{"formula": "Ta-Ni-Al compound Ta2Ni2Al", "sg": "P4/mbm, #127", "xc": "PBEsol", "theoretical band gap [eV]": 0.00}
{"formula": "P4Se8Si", "sg": "F-43m, #216", "xc": "SevenNet-0 (machine-learned potential)", "ΔEf [eV per atom]": -0.02}
{"formula": "Nb-Mn-Ga compound NbMn2Ga", "sg": "Fm-3m, #225", "xc": "MACE-MPA-0 (machine-learned potential)", "volume [A^3/atom]": 14.2}
{"formula": "aluminum hafnium titanium nitride (AlHfTi2N4)", "sg": "P2/m, #10", "xc": "PET-OMat-S (machine-learned potential)", "shear modulus (VRH average) [GPa]": 158.8, "E_VRH [GPa]": 393.1, "νH": 0.237, "longitudinal wave velocity of the polycrystalline aggregate [km/s]": 7.885, "transverse elastic wave velocity in the polycrystal [km/s]": 4.627, "Debye temperature from elastic wave velocities [K]": 709.0}